compound & space group & system & functional & dissolution energy of rhenium [eV] & ΔH$_{sol}$(Re) at saturation [eV] & ΔV$_{rel}$(Re) [Å^3] \\
\hline
CHfNb & #31 & Re in dilute solid solution & DFT (r2SCAN) & 0.78 & 1.76 & -5.8 \\